Sr2CoRh (space group P2/m), double counting: fixed, bands: pbesol, kelvin: 600; PBEsol+DMFT at 600 K with a fixed double counting, paramagnetic; DMFT spectral gap in the paramagnetic state: 0.0 eV; m*/m_band (DMFT): 2.61; Sommerfeld parameter γ per f.u. in dynamical mean-field theory (DMFT): 41.1 mJ/(mol K²); maximum persistent local magnetic moment along one axis in the paramagnetic state (DMFT): 1.15 μ_B; max. local √⟨m_z²⟩ (DMFT): 1.65 μ_B